compound	case	method	remark	result
Si0.5Ge0.5(100)-2×1 with one H per dimer atom, post-replacement of 6.5 H/nm² with Cl	reaction H(surface) + HCl(g) → Cl(surface) + H2(g), 1.23 nm² cell	rev-vdW-DF2//r2SCAN+rVV10	r2SCAN+rVV10 missed its lab check on metals; one random arrangement of the alloy	mean reaction energy (from zero up to this coverage) -0.72 eV; mean reaction energy (from 4.9 per nm² up to this coverage) -0.57 eV
RuAl(110) (clean surface)	N atom (bonded to 2 C and Zr; N-C 1.45 Å, N-Zr 2.12 Å) of intact adsorbed Zr(NMe2)4, coverage 1.00 per nm²	r2SCAN on r2SCAN+rVV10 geometries	the hole is probably overscreened in this small cell; a charge-transfer final state, so the main line may lie higher	Bader charge of N (with the core hole, counting its charge) -1.19 e; adsorbate's gain of Bader electrons with the core hole (which overstates the charge transfer) 0.69